Computed values

PBEsol run on BNO4 (space group I-4) finished: ε(0) = 6.3